First-principles data

We ran SOGGA11-X on rhombohedral I2KTl in R-3m, rhombohedral and found that its bulk modulus is 14 GPa.
We ran r²SCAN on Ru2AgCu5 in P3m1 (-1.5% uniaxial strain along [0001]) and found that its mean transverse strain is 0.375 %.
When orthorhombic Al3CuRh4 in Pmmm, orthorhombic (at 3 GPa) is calculated with OFR2, the calculated band gap is 0.00 eV.
We ran mBEEF on orthorhombic CaPbSn2Te4 in Imma, orthorhombic (Imma ordering, 46% unlike pairs) (remark: doubtful: it includes the strain energy of another functional's geometry) and found that its energy relative to the P2/m order is 0.006 meV/atom.
When orthorhombic Ni2Pt7 in Fmmm, orthorhombic is calculated with r²SCAN (remark: doubtful), the volume is 14.4 Å³/atom.
When monoclinic O7Ti2V2 in C2/m, monoclinic is calculated with LDA (remark: doubtful: it includes the strain energy of another functional's geometry), the energy of formation is -2.98 eV/atom.
When HfTa2Mn3 in I4/mmm (I4/mmm order with 67% unlike pairs) is calculated with PBEsol, the calculated band gap is 0.00 eV.
We ran PBEsol on K2Ti4O9 in C2/m (at 16 GPa) (remark: doubtful) and found that its hole mass (harmonic mean over directions) is 3.644 m_e.
When trigonal Nb2Ru in P-3m1, trigonal is calculated with PBEsol, the lowest optical phonon at the zone centre (negative if imaginary) is 168.2 cm⁻¹.
We ran PBEsol on Sn4Te3Se in Pm-3m and found that its energy of formation is -0.30 eV/atom.
When NbIrGe in P-42m is calculated with r²SCAN+D3(BJ), the density of states within about 0.4 eV of the Fermi level is 0.226 states/eV per atom.
When trigonal F6PtRu in P312, trigonal is calculated with HSE06, the largest spin moment on one atom is 0.656 μB.
When orthorhombic AgAlSe2 in Amm2, orthorhombic is calculated with HSE06 (remark: doubtful: it includes the strain energy of another functional's geometry), the energy of formation is -0.62 eV/atom.
We ran LDA on MgRuCuZn in Pmmm (+2.4% biaxial strain in the (001) plane) and found that its density of states within about 0.2 eV of the Fermi level is 0.469 states/eV per atom, its mean Fermi velocity is 4.058 10⁵ m/s, its energy relative to the unstrained cell is 11.89 meV/atom and its mean in-plane stress, positive in tension is 5.731 GPa.
When cubic CaPb3 in Pm-3m, cubic is calculated with MS2 (remark: doubtful), the density of states within about 0.2 eV of the Fermi level is 0.507 states/eV per atom and the mean Fermi velocity is 4.933 10⁵ m/s.
When monoclinic Cd3MgSe6Zn2 in Cm, monoclinic (-1.5% (001) biaxial strain) is calculated with HSE06, the calculated smallest direct gap is 1.967 eV.